Calculated properties

hybrid DFT (HSE06) run on HfTiO4 (Pmn21), (100) surface, 5.8 Å film finished: calculated band gap = 5.78 eV; vs expt.: HfTiO4 (orthorhombic, Pbcn): optical gap = 3.42 eV (nanostructure, nanocrystalline sputtered film, allowed indirect transition, optical transmission)
DFT-LDA run on Al3 N2 P1 (#36) finished: calculated band gap = 2.44 eV